- AuNiHf (I4mm): r²SCAN net magnetic moment 0.00 μB per atom
- ZrGaZnN3 (R3m): r²SCAN+rVV10 net magnetic moment 0.00 μB per atom
- MgFeO5As (C2/c): PBE+U net magnetic moment 0.00 μB per atom
- HfGa2Te4 (R-3m): r²SCAN net magnetic moment 0.00 μB per atom
- HgTl2Te2 (P21/c): r²SCAN+rVV10 net magnetic moment 0.00 μB per atom
- GdSiCl (P-3m1): r²SCAN+rVV10 net magnetic moment 0.00 μB per atom
- Li5Te2Cl (Imm2): HSEsol net magnetic moment 0.00 μB per atom
- ThNa2F6 (P-62m): HSE06 net magnetic moment 0.00 μB per atom
- LiAuF2 (P63/mmc): r²SCAN net magnetic moment 0.00 μB per atom
- RhRb4O4 (I4/m): r²SCAN net magnetic moment 0.00 μB per atom
- C-type erbium disilicate: r²SCAN (remark: 4f moments left out) net magnetic moment 0.00 μB per atom
- ammonium chloride (NH4Cl) (P-43m): r²SCAN+rVV10 net magnetic moment 0.00 μB per atom
- SnCs3Cl (P63/mmc): PBE net magnetic moment 0.40 μB per atom
- Sn4Ir4Sr3 (I-43m): r²SCAN net magnetic moment 0.00 μB per atom
- MoBe2ZnN4 (Pc): r²SCAN+rVV10 net magnetic moment 0.00 μB per atom
- CaCs2H4 (I4/mmm): PBE net magnetic moment 0.00 μB per atom